DFT results

crystal  system  theory  remark  solute-to-nearest-Al distance for the Cu solute [Å]  solute-to-nearest-Ru distance for the Cu solute [Å]  Bader charge of the copper solute [e]  Cu solute Voronoi volume [Å^3]
Cu-for-Sc substitution at the coincidence-type interphase boundary between (111)-oriented Al<sub>3</sub>Sc and (0001)-oriented Ru  most stable solute site, one solute atom every 0.87 nm², 3:13 match of surface cells, rotated 16.1°, Ru strained 2.7% and 2.7% in-plane  r²SCAN  an idealized interface, with no sites tried inside the Ru  2.50  2.64  -1.31  14.7